The (001) surface of Nb4V3 (Fmmm) was studied in r2SCAN, where its E_vac − EF equals 4.7 eV. the Hf6Zr3N(010) surface (Cmc21) was studied in r2SCAN+rVV10, where its E_vac − EF equals 3.8 eV.